Simulation summary

compound & symmetry & system & method & result \\
\hline
tetragonal Y₃Si₂ & P4/mbm & (110) face & DFT-r2SCAN & WF 2.8 eV \\
cubic InEr₃N & Pm3̄m & (110) face & DFT-r2SCAN & surface energy σ 1.6 J/m2 \\